* Na2HgO2 (I4/mmm), -1.5% biaxial strain in the (001) plane: DFT-PBEsol shear modulus (Hill average) 24.95 GPa, Young's modulus (Hill average) 64.69 GPa, elastic constant C11 86.15 GPa, elastic constant C12 25.44 GPa, elastic constant C13 25.50 GPa